Calculated properties

Within r2SCAN + T-matrix and Boltzmann transport, an arsenic substitutional on gallium in ZnInGaO<sub>4</sub> (indium gallium zinc oxide) (R3m) (modeled as ordered, net charge +2 per defect, ignoring phonon scattering by free carriers, mean over all directions) (remark: this method missed its lab check on dopants that give free carriers; the defect's scattering is probably a little low; the real, disordered material conducts heat much less well) is found to have a number density of defects degrading the 300 K lattice thermal conductivity by 10% of 1e+20 per cm³. Within HSE06 (partly with r2SCAN force constants) + T-matrix and Boltzmann transport, a substitutional aluminum impurity in diamond-cubic germanium (Fd-3m) (charge state -1, free-carrier scattering neglected) (remark: the same calculation in r2SCAN missed its lab check on dopants that give free carriers) is found to have a number density of defects degrading the 300 K lattice thermal conductivity by 10% of 5.5e+19 per cm³ and a number density of defects degrading the 300 K lattice thermal conductivity by 50% of 8.6e+20 per cm³. Within r2SCAN + T-matrix and Boltzmann transport, a chromium substitutional on aluminum in α-alumina (uncharged, 3 unpaired electrons per defect, mean over crystal directions) (remark: this method missed its lab check; leaves out scattering by the defect's spin or reorientation) is found to have a number density of defects degrading the 300 K lattice thermal conductivity by 10% of 1.9e+20 per cm³. Within r2SCAN + T-matrix and Boltzmann transport, an arsenic substitutional on hafnium in m-hafnium oxide (defects of charge -1, no scattering by free electrons or holes, mean over crystal directions) (remark: this method missed its lab check on dopants that give free carriers; the defect's scattering is probably a little low; the host's anharmonic force constants fit less well than usual) is found to have a number density of defects degrading the 300 K lattice thermal conductivity by 10% of 9.4e+19 per cm³.